Calculated properties

With r²SCAN+rVV10, we obtain for MgAl2O4(110)/Ta(110) (remark: this method missed its lab check) a cross-plane DC dielectric constant of the film of 7.93.

Calculations on P3121 GeO2(10-10) on Im-3m Ta(110) with r²SCAN+rVV10 (remark: this method missed its lab check) yield a cross-plane DC dielectric constant of the film of 6.49.

With r²SCAN+rVV10, we obtain for hexagonal BN(0001)/SnS2 monolayer (remark: this method missed its lab check) a cross-plane DC dielectric constant of the film of 3.25.

Calculations on P31c Si3N4(10-10) on Im-3m Nb(110) with r²SCAN+rVV10 (remark: this method missed its lab check) yield a cross-plane DC dielectric constant of the film of 7.84.

Calculations on cubic HfO2(110)/Ni(110) with r²SCAN+rVV10 (remark: it rests on a soft mode; this method missed its lab check) yield a cross-plane DC dielectric constant of the film of 32.5.

Calculations on rhombohedral Al2O3(0001)/Al(111) with r²SCAN+rVV10 (remark: this method missed its lab check) yield a cross-plane DC dielectric constant of the film of 11.3.

With r²SCAN+rVV10, we obtain for Nb2O5(100)/MoN(11-20) (remark: it rests on a soft mode; this method missed its lab check) a cross-plane DC dielectric constant of the film of 39.5.

Calculations on Pnma SrHfO3(001) on Im-3m Ta(110) with r²SCAN+rVV10 (remark: this method missed its lab check) yield a cross-plane DC dielectric constant of the film of 26.0.

With r²SCAN+rVV10, we obtain for SrF2(110)/Ta(110) (remark: this method missed its lab check) a cross-plane DC dielectric constant of the film of 6.41.

With r²SCAN+rVV10, we obtain for orthorhombic SrZrO3(010)/MoN(10-10) (remark: it rests on a soft mode; this method missed its lab check) a cross-plane DC dielectric constant of the film of 34.7.

With r²SCAN+rVV10, we obtain for BaF2(111)/WS2 monolayer (remark: this method missed its lab check) a cross-plane DC dielectric constant of the film of 7.40.

With r²SCAN+rVV10, we obtain for cubic ZrO2(111)/WS2 monolayer (remark: it rests on a soft mode; this method missed its lab check) a cross-plane DC dielectric constant of the film of 37.4.

Calculations on P4/nmm LaOCl(001) on Fm-3m Cu(100) with r²SCAN+rVV10 (remark: this method missed its lab check) yield a cross-plane DC dielectric constant of the film of 10.5.

Calculations on F-43m BN(110) on Fm-3m NiSi2(110) with r²SCAN+rVV10 (remark: this method missed its lab check) yield a cross-plane DC dielectric constant of the film of 7.13.

Calculations on cubic LaAlO3(110) (distorted by relaxation)/Cu(111) with r²SCAN+rVV10 (remark: this method missed its lab check) yield a cross-plane DC dielectric constant of the film of 29.7.

Calculations on cubic C(100)/WC(10-10) with r²SCAN+rVV10 (remark: this method missed its lab check) yield a cross-plane DC dielectric constant of the film of 5.80.

Calculations on hexagonal BN(0001)/cubic TaN(100), which rearranged with r²SCAN+rVV10 (remark: this method missed its lab check) yield a cross-plane DC dielectric constant of the film of 3.26.

Calculations on CaF2(110)/TiN(100) with r²SCAN+rVV10 (remark: this method missed its lab check) yield a cross-plane DC dielectric constant of the film of 6.95.

With r²SCAN+rVV10, we obtain for MgO(100)/NiAl(110) (remark: this method missed its lab check) a cross-plane DC dielectric constant of the film of 9.88.

Calculations on C2/c Y2SiO5(11-1) on Fm-3m Pt(111), which rearranged with r²SCAN+rVV10 (remark: this method missed its lab check) yield a cross-plane DC dielectric constant of the film of 11.5.

With r²SCAN+rVV10, we obtain for LaOCl(001)/Ru(10-10) (remark: this method missed its lab check) a cross-plane DC dielectric constant of the film of 10.5.

With r²SCAN+rVV10, we obtain for YAlO3(001)/TiN(100) (remark: this method missed its lab check) a cross-plane DC dielectric constant of the film of 17.3.

With r²SCAN+rVV10, we obtain for trigonal GeO2(10-10)/Ag(111) (remark: this method missed its lab check) a cross-plane DC dielectric constant of the film of 6.40.

With r²SCAN+rVV10, we obtain for monoclinic ZrO2(110)/Ag(100) (remark: this method missed its lab check) a cross-plane DC dielectric constant of the film of 20.9.

Calculations on C2/c Nb2O5(100) on monolayer WS2 with r²SCAN+rVV10 (remark: it rests on a soft mode; this method missed its lab check) yield a cross-plane DC dielectric constant of the film of 39.5.

Calculations on tetragonal ZrO2(101)/Ir(111) with r²SCAN+rVV10 (remark: it rests on a soft mode; this method missed its lab check) yield a cross-plane DC dielectric constant of the film of 47.3.

With r²SCAN+rVV10, we obtain for AlN(11-20)/MoN(11-20) (remark: this method missed its lab check) a cross-plane DC dielectric constant of the film of 7.85.

Calculations on LaOCl(001)/Ag(100) with r²SCAN+rVV10 (remark: this method missed its lab check) yield a cross-plane DC dielectric constant of the film of 10.6.

Calculations on c-BN(110)/RuO2(100) with r²SCAN+rVV10 (remark: this method missed its lab check) yield a cross-plane DC dielectric constant of the film of 7.16.

With r²SCAN+rVV10, we obtain for SiO2(001) (I-42d)/Ni(100) (remark: this method missed its lab check) a cross-plane DC dielectric constant of the film of 4.02.

Calculations on Pm-3m LaAlO3(110) on I4/mmm WSi2(001), which rearranged with r²SCAN+rVV10 (remark: this method missed its lab check) yield a cross-plane DC dielectric constant of the film of 29.6.

Calculations on Mg(OH)2(0001)/RuAl(110) with r²SCAN+rVV10 (remark: this method missed its lab check) yield a cross-plane DC dielectric constant of the film of 4.05.